Task: estimate the r2SCAN+rVV10 result for the reaction Ge-H* + SiMe3(NMe2) → Ge-NMe2* + SiHMe3 (SiMe3(NMe2) = (dimethylamino)trimethylsilane) on H-capped germanium (100)-(2×1) surface, one H on each atom of the dimers (1.28 nm² cell).
Answer: final-state (FS) bond length of the new Ge–N bond 1.86 Å